{"compound": "BaMn3O4", "space_group": "#47", "method": "r2SCAN+U", "net magnetic moment [μB/atom]": 0.00}
{"compound": "AlB2-type tantalum diboride", "method": "DFT-r2SCAN", "spin polarisation of the current, negative for the minority spin [%]": 0.00, "lowest plasma frequency of any direction [eV]": 9.35, "highest plasma frequency of any direction [eV]": 9.65, "resistivity times mean free path [10⁻¹⁶ Ω m²]": 5.8, "resistivity times mean free path, along the best axis [10⁻¹⁶ Ω m²]": 5.6, "resistivity times mean free path, along the worst axis [10⁻¹⁶ Ω m²]": 5.9}
{"compound": "NaSc4B4O2N", "space_group": "#164", "system": "spin-orbit: if heavy", "method": "DFT-r2SCAN", "phonon-limited resistivity at 300 K along the best direction [μΩ cm]": 45.00, "ratio of the highest to the lowest resistivity by direction": 16.85, "phonon-limited resistivity at 77 K by Ziman's formula in r2SCAN, with any correction for spin-orbit coupling [μΩ cm]": 2.53, "rise of the phonon-limited resistivity with temperature at 300 K in r2SCAN, with any correction for spin-orbit coupling [% per K]": 0.501, "Drude lifetime of the electrons at 300 K in r2SCAN, with any correction for spin-orbit coupling [fs]": 13.6, "plasma energy in r2SCAN, with any correction for spin-orbit coupling [eV]": 2.34}
{"compound": "RuZn5", "space_group": "#87", "method": "DFT-PBEsol", "shear modulus [GPa]": 53, "Young's modulus [GPa]": 140}
{"compound": "Ir2B (100)", "space_group": "#136", "method": "DFT-r2SCAN", "surface energy [J/m2]": 1.24}
{"compound": "CoNiP4", "space_group": "P21212", "system": "spin-orbit: if heavy", "method": "phonons alone in r2SCAN, at 300 K", "phonon-limited resistivity at 300 K in r2SCAN, with any correction for spin-orbit coupling [μΩ cm]": 56.98, "mean free path of electrons at 300 K in r2SCAN, with any correction for spin-orbit coupling [nm]": 4.7}
{"compound": "Nb2VO4", "space_group": "#58", "method": "PBEsol+U, on the structure from r2SCAN+U, of the electrons alone, at long wavelengths", "refractive index": 3.168, "birefringence": 1.239}
{"compound": "Bi4Fe3CrO12", "space_group": "#1", "method": "r2SCAN, at 0 K, by one route", "spontaneous polarisation [μC/cm²]": 77.2}